DFT results

+0.51%-strained InP with Zn doping of 1.1×10¹⁵ cm⁻³ by VASP (r2SCAN) (remark: the next with an even envelope) → ΔE to the next level 23.7 meV
strained Si (ε = +0.3%) doped to N_Ga = 3 × 10¹³ cm⁻³ by VASP (PBEsol) (remark: the next with an even envelope) → ΔE to the next level 20.0 meV